First-principles data

r2SCAN gives BiMnNa (space group P4/nmm) ((110) plane strained biaxially by +1.5%) (remark: doubtful: the result may have an error that comes from the set-up or the analysis) a mean electron effective mass of 1.02 electron masses.

LDA predicts that MnPSe3 (space group R-3) (+1.5% shear, axes [11-20] and [1-100]) (remark: doubtful) has a mean electron effective mass of 1.51 electron masses.

LDA predicts that Al4Se3S (space group Cm) (remark: doubtful) has a mean electron effective mass of 0.40 electron masses.

PBE gives Ti3CaBa2O9 (space group Amm2) ((001) plane strained biaxially by -0.75%) a mean electron effective mass of 0.80 electron masses.

revPBE+D3(BJ) gives InGa7Se7S (space group P3m1) a mean electron effective mass of 0.12 electron masses.

PBEsol gives AlBiO3 (space group R-3) (under 4.5 GPa) a mean electron effective mass of 0.89 electron masses.

PBEsol predicts that CaHfMoO6 (space group P312) has a mean electron effective mass of 1.66 electron masses.

rev-vdW-DF2 gives CrMoO6 (space group P21/m) (-0.75% biaxial strain in the (001) plane) a mean electron effective mass of 1.47 electron masses.

PBE predicts that TaLaPb2O6 (space group C2/m) has a mean electron effective mass of 0.36 electron masses.

PBEsol gives Zn5S2Se2Te (space group I-4m2) a mean electron effective mass of 0.11 electron masses.

r2SCAN+D4 predicts that B2NP (space group Amm2) (under 2 GPa) has a mean electron effective mass of 0.42 electron masses.

WC predicts that AsCuS2 (space group P3m1) (remark: doubtful) has a mean electron effective mass of 0.16 electron masses.

LDA gives YAlO3 (space group R-3c) a mean electron effective mass of 1.05 electron masses.

PBE gives Al3Ga2Sb5 (space group Cm) ((001) in-plane biaxial strain of -4.5%, no out-of-plane cell relaxation) a mean electron effective mass of 0.15 electron masses.

r2SCAN predicts that Sc2YN3 (space group P2/m) (remark: doubtful) has a mean electron effective mass of 0.23 electron masses.

PBEsol gives CdZn3O4 (space group Cm) (remark: doubtful: the gap is so narrow that the bands may be inverted) a mean electron effective mass of 0.07 electron masses.

PBEsol predicts that Ba2ZrPbO6 (space group Fm-3m) (+1.5% biaxial strain in the (111) plane, other dimensions held) has a mean electron effective mass of 0.36 electron masses.

LDA gives KMgYN2 (space group P-4m2) a mean electron effective mass of 0.32 electron masses.

LAK gives Na2H8AsPO10 (space group Pm) a mean electron effective mass of 0.57 electron masses.

LDA gives OsSbS (space group P21/c) (under uniaxial strain of +4.5% in the [100] direction, other dimensions fixed) a mean electron effective mass of 0.66 electron masses.

r2SCAN predicts that TiSiC2 (space group Cm) ((001) plane strained biaxially by -1.6%) (remark: doubtful) has a mean electron effective mass of 0.56 electron masses.

PBEsol gives Sc2InGa3N6 (space group P31m) a mean electron effective mass of 0.22 electron masses.

PBE+D3(BJ) predicts that SnSSe (space group P-3m1) (+0.5% biaxial strain in the (0001) plane) has a mean electron effective mass of 0.32 electron masses.

GFN1-xTB (tight binding) predicts that SnSi7C8 (space group Cm) (-4.5% uniaxial strain along [001], other dimensions held) has a mean electron effective mass of 0.61 electron masses.